First-principles data

formula, symmetry, system, measured, theory, remark, result
RbMgIrCl6, P312, -, -, PBEsol, doubtful, hole effective mass (harmonic mean over directions) 3.216 m₀
K2TlPO4, Imm2, +1.5% biaxial strain in the (001) plane, -, r2SCAN, doubtful, hole effective mass (harmonic mean over directions) 1.453 m₀
ZrSi2O6, C222, at p = 5 GPa, -, optB88-vdW, doubtful, hole effective mass (harmonic mean over directions) 1.693 m₀
Y3Lu3Ta2O14, C2, +2.4% [010]/[001] shear strain, -, r2SCAN, -, hole effective mass (harmonic mean over directions) 1.789 m₀; strain energy 2.370 meV atom⁻¹; shearing stress 2.425 GPa
C12H10Cl2HgN2O4, P-1, at p = 2 GPa, -, r²SCAN+D3(BJ)-ATM, doubtful, hole effective mass (harmonic mean over directions) 1.833 m₀
C10H24Cu2N4O8, P-1, at 2 GPa, -, HSE12s, not the ground state, hole effective mass (harmonic mean over directions) 2.038 m₀; largest atomic spin magnetic moment 0.788 μB
CsPbInBr5Cl, P1, at 1.5 GPa, -, AM05, -, hole effective mass (harmonic mean over directions) 1.420 m₀
Al3B2Sb5, I-4m2, -, -, SCAN, -, hole effective mass (harmonic mean over directions) 0.181 m₀
Lu3O4Br, P4/mmm, -, -, PBEsol, doubtful, hole effective mass (harmonic mean over directions) 1.159 m₀
CdTiTeO6, P-31c, -, -, r2SCAN, -, hole effective mass (harmonic mean over directions) 1.686 m₀
Cd2Mg3S3Se2, Imm2, (010) plane strained biaxially by +1.6%, -, BEEF-vdW, doubtful, hole effective mass (harmonic mean over directions) 0.522 m₀
Cs2MnF2Br4, I4/mmm, -, -, r2SCAN, doubtful, hole effective mass (harmonic mean over directions) 1.116 m₀
Cd3Sn2Se3TeS, Cm, constrained to the Cd3Zn2Se3TeS lattice, -, BEEF-vdW, -, hole effective mass (harmonic mean over directions) 0.654 m₀
LiAlSiGeO6, P2, -, -, PBEsol, -, hole effective mass (harmonic mean over directions) 2.466 m₀
Ta3NbO10, Cm, at 4 GPa, -, TM, doubtful, hole effective mass (harmonic mean over directions) 2.009 m₀
CaRhO6Br, P312, constrained to the SrRhO6Br lattice, -, EV93, -, hole effective mass (harmonic mean over directions) 1.870 m₀
Ca2ZrO4, I4/mmm, -, -, PBEsol, -, hole effective mass (harmonic mean over directions) 1.363 m₀
TlHF2, P6_3/mmc, -, -, PBEsol, -, hole effective mass (harmonic mean over directions) 2.850 m₀; isotropic shear modulus μ (Hill approximation) 3.34 GPa; Young's modulus (Voigt–Reuss–Hill average) 9.58 GPa; stiffness matrix element C11 27.80 GPa; stiffness matrix element C12 20.06 GPa
C9H11ClN2O, P-1, at p = 2 GPa, -, HSE06+D3, doubtful, hole effective mass (harmonic mean over directions) 1.587 m₀
GST124 (GeSb2Te4), -, 2D slab, -, r2SCAN, -, hole effective mass (harmonic mean over directions) 0.219 m₀
6H-ZnS, P63mc, -, ZnS (phase not stated): hole mass 0.59 m_e, PBEsol, -, hole effective mass (harmonic mean over directions) 0.389 m₀
Ba2Lu2O5, Ima2, (100) plane strained biaxially by +1.5%, -, PBEsol, doubtful, hole effective mass (harmonic mean over directions) 0.866 m₀
C3H3N7O3, P-1, +0.8% biaxial strain in the (100) plane, -, rVV10, doubtful, hole effective mass (harmonic mean over directions) 3.885 m₀
C8H10N2, P2_1/c, -, -, LDA, -, hole effective mass (harmonic mean over directions) 1.633 m₀